Calculations on monoclinic Co$_{4}$ScY$_{3}$Mg$_{6}$ (Cm, #8) with DFT-r2SCAN yield an average distance from Y to its 6 nearest neighbors of 2.838 Å and an average distance from Sc to its 6 nearest neighbors of 2.761 Å.